Computed values

RPBE predicts that a cluster of 3 Mn atoms on the clean Ta termination of θ-TaN(0001) (best structure from the search, no reaction with the substrate) (remark: the same calculation in r2SCAN+rVV10 missed its lab check) has a binding energy per atom against isolated adatoms (positive if bound) of 0.16 eV, an energy to detach one atom as an isolated adatom of 0.62 eV and a binding energy per atom against free atoms (positive if bound) of 3.18 eV. harmonic transition-state theory on r²SCAN+rVV10//rev-vdW-DF2 predicts that the reaction Mo((CH3)3CN)2Cl2* → Mo((CH3)3CN)Cl2* + (CH3)3CN* on Mo(110) precovered with 2.3 (CH3)3CN per nm² (1.75 nm² cell) (remark: the same calculation in rev-vdW-DF2 missed its lab check on clean surfaces' barriers; the barrier may be too high, as the path starts above the reactants' lowest state; may be too fast, as any rise to the separated fragments isn't counted) has a log10 of the reaction probability per collision from the gas (300 °C, if the layer doesn't block it) of 0.0. G0W0@ωB97X-D3(BJ)//ωB97X-D3(BJ) gives gaseous CI2 (name: diiodomethylene) (remark: not checked against measurements) a binding energy of occupied level 8 (counted from the highest, with levels of like energy grouped) of 21.7 eV and a binding energy of occupied level 9 (counted from the highest, with levels of like energy grouped) of 23.9 eV. DFT-r2SCAN predicts that the recoil ejection of GeCl from the surface of (111)-oriented Ge slab with each top Ge atom singly terminated by Cl (1.25 nm² cell, 0 K, initial velocity along the outward normal given to the whole GeCl unit, which is anchored by 3 Ge-Ge bonds and whose Ge sits 2.16 Å below the top atom) (remark: Bader's method divides the host's own bonds unreliably) has a Bader charge of the kicked Ge (before the kick) of 0.49 e and a mean Bader charge of the Ge bonded to it (before the kick) of 0.00 e. DFT-r2SCAN predicts that S on O's site next to Sn on Hf's site in monoclinic HfO2 in P21/c (charge +4, at a 3-fold site of O, C1 symmetry, local vibrational mode: the 2nd highest of 2, mainly a stretch of O-S) has a share of the mode's kinetic energy (on an O 1.59 Å from the defect's S) of 0.65 and a share of the mode's kinetic energy (on the defect's S) of 0.26. r²SCAN on r²SCAN+rVV10 geometries predicts that a Si atom (in H2ISi; bonded to 2 H and I, and to O of the surface) of reacted SiH2I2 (split into H2ISi (on O) and I (on In)) on pristine bixbyite-type In2O3(111) (coverage = 0.56/nm2) (remark: other products may be lower) has a Bader charge of Si (ground state) of 2.67 e, a Bader charge of Si (with the core hole, counting its charge) of 1.86 e and an adsorbate's gain of Bader electrons with the core hole (which overstates the charge transfer) of 0.34. r²SCAN+rVV10 on r²SCAN geometries gives the recoil ejection of Si(OH) from the surface of a-SiO2 with OH (reconstructed) (outward momentum normal to the surface imparted to the entire Si(OH) moiety, attached via 3 Si–O bonds with its Si lying 1.69 Å beneath the topmost atom, 1.45 nm² simulation cell, 0 K) (remark: not checked against measurements; a learned potential made the glass) a frozen-atom removal energy (to take neutral Si(OH) far away with every atom frozen) of 15.79 eV. r²SCAN with half a core hole gives an O atom (neighbours Ga at 1.87 Å (which has 4 O), Ga at 1.89 Å (4 O), Ga at 1.91 Å (3 O); 2.98 Å from the defect) at an O vacancy (charge 0; the missing O was bonded to 1 Ga and 2 Zn; nearest metals Ga at 1.4 Å, Zn at 1.5 Å, Zn at 1.8 Å, Ga at 3.3 Å and Ga at 3.4 Å) in amorphous Ga-Zn oxide (Ga:Zn = 1:1) (1 eV broadening, energy scale calibrated to ZnO's measured peak) (remark: not checked against measurements; a learned potential made the glass) a peak cross-section of the O K-edge absorption (the only peak) of 1.52 Mb. DFT-HSE06 gives Cl on O's site next to Zr on Al's site in α-Al2O3 in R-3c (charge +1, spin 1/2, about C1 symmetry, nucleus: Al with 5 O at 1.77 to 2.03 Å and 1 Cl at 2.13 Å, 4.09 Å from the atom with the most spin) (remark: the isotropic part lacks core polarization) an isotropic ²⁷Al hyperfine coupling a of 30.6 MHz and an axial ²⁷Al hyperfine coupling b (A∥ = a + 2b) of 1.77 MHz. HSE06 ΔSCF on r²SCAN+rVV10 geometries gives a C atom (in CH2O; bonded to 2 H and O, and to Si of the surface) of reacted HCHO (inserted into a surface Si-Si bond) on Si(100)-(2×1), with one OH and one H on each dimer, and every OH on the same side of the row (coverage 0.85 per nm²) (remark: the surface is metastable, as it has a lower form; other products may be lower) a core-level C 1s binding energy (from the vacuum level of the adsorbate-free surface, calibrated to one measured line) of 290.23 eV. DFT-r2SCAN predicts that a Ga atom (bonded to 5 O; 3.46 Å from the defect) at an O vacancy holding two H (charge +2; as one H on metal and a hydroxyl; the missing O was bonded to 2 In and 1 Ga; nearest metals Ga at 1.9 Å, In at 2.3 Å, In at 2.4 Å, In at 3.4 Å and Ga at 3.5 Å) in amorphous In-Ga-O with In:Ga = 1:2 (remark: such values missed their lab check; a learned potential made the glass; includes a lasting rearrangement of the glass) has a quadrupole coupling C_Q of ⁷¹Ga of 14.7 MHz and a field-gradient asymmetry η of 0.44. G0W0@ωB97X-D3(BJ)//ωB97X-D3(BJ) gives gaseous CHFBr2 (name: dibromofluoromethane) (remark: not checked against measurements) a binding energy of occupied level 9 (counted from the highest, with levels of like energy grouped) of 22.1 eV, a binding energy of occupied level 10 (counted from the highest, with levels of like energy grouped) of 25.2 eV, a binding energy of occupied level 11 (counted from the highest, with levels of like energy grouped) of 26.8 eV and a binding energy of occupied level 12 (counted from the highest, with levels of like energy grouped) of 38.9 eV. HSE06 on r²SCAN+rVV10 geometries predicts that monoclinic P21/c Hf0.5Zr0.5O2 co-doped with Sc (6.25%) and P (6.25%) on the cation sublattice (relaxed lattice parameters and positions (zero stress), one Hf14Zr14Sc2P2O64 SQS, no configurational averaging) (remark: not checked against measurements) has an energy relative to the polar Pca21 phase of -83.4 meV per formula unit. DFT-r2SCAN gives magnesium difluoride (MgF2) in P4_2/mnm (rutile-type, [001] uniaxial tension, all other stress components relaxed) (remark: past the first instability in r2SCAN) a true tensile stress (at 20% tensile strain) of 21.8 GPa, a true tensile stress (at 22.5% tensile strain) of 22.8 GPa, a true tensile stress (at 25% tensile strain) of 23.6 GPa, a true tensile stress (at 27.5% tensile strain) of 24.0 GPa, a true tensile stress (at 30% tensile strain) of 24.3 GPa and a true tensile stress (at 32.5% tensile strain) of 24.4 GPa. r²SCAN+rVV10 gives a single silver adatom on a bare RuO2(110) surface (no chemical reaction with the support) (remark: this method missed its lab check; the slab's magnetism may be an artefact) a binding energy against the free atom (positive if bound) of 1.71 eV. LAK + defect scattering theory gives the vacancy–oxygen complex (V_Mo–O_i) in Al-Mo compound Al5Mo in R-3c (remark: not checked against measurements) a residual resistivity in the dilute limit (averaged over directions) of 107 μΩ cm per at.%.